First-principles data

BeMg [P6̄m2], at a pressure of 8 GPa
functional: r²SCAN+D3(BJ)
remark: doubtful
average band velocity magnitude at EF: 9.443 10⁵ m/s

Al₃AsSb₂ [I4̄m2]
functional: PBEsol
ΔEf: -0.19 eV atom⁻¹

GeSi4 [R3m]
functional: r²SCAN
theoretical band gap: 0.76 eV
experiment: Si0.8Ge0.2 (alloy, amorphous): optical gap 1.62 eV (film, hydrogenated (a-Si1-xGex:H), glow discharge)

Pb₂HfTiO₆ [P4/mmm]
functional: PBEsol
lowest ω_opt(Γ) (< 0 if imaginary): -193.9 cm^-1

hexagonal GeSb₄Te₇, under biaxial strain of +2.4% in the (0001) plane, other dimensions fixed
functional: HSE03
theoretical smallest direct gap: 0.450 eV

ordered Sn₀.₃₁₂₅Ge₀.₆₈₇₅ [Pm], (001) in-plane biaxial strain of -0.8%
functional: r²SCAN
E_strain: 1.710 meV per atom
average of the two in-plane principal stresses (tension taken as positive): -1.140 GPa

Mn₂FePd₃ [Cmmm], strained +1.8% in shear between [100] and [001]
functional: LDA
theoretical band gap: 0.00 eV

ordered Ge₀.₃Si₀.₇ [Cm], uniaxial [010] strain of -0.8%
functional: HSE06@PBE
theoretical smallest direct gap: 1.337 eV